Computed values

1. ordered Mg₀.₅Zn₀.₅O in Pmc2₁, #26, calcium incorporated on the magnesium sublattice, atomically ordered alloy: r²SCAN shortest Ca–O bond length, q = +1 2.19 Å, Ca displacement from the ideal lattice site, charge state +1 0.07 Å, shortest Ca–O bond length, q = 0 2.20 Å, Ca displacement from the ideal lattice site, charge state 0 0.04 Å